DFT-PBEsol gives a neutral Ni vacancy in L10 NiFe (P4/mmm) (32-atom cell) a density of electronic states g(E) within roughly 0.4 eV on either side of the Fermi level of 0.865 states/eV per atom, a spin polarisation near the Fermi level of -28.95 %, a total magnetic moment per cell of 50.29 Bohr magnetons and a largest local magnetic moment (spin contribution) of 2.577 Bohr magnetons.